Calculated properties

## IGZO (#10), Tc substitutional on Ga, Ga and Zn ordered in rows, charge 0, spin 2, about Cs symmetry, nucleus: Tc with 5 O at 2.00 to 2.20 Å, part of the defect and with the most spin
PBEsol on HSE06 geometries results
remark: not checked against measurements
quadrupole coupling eQVzz/h of ⁹⁹Tc: 12.5 MHz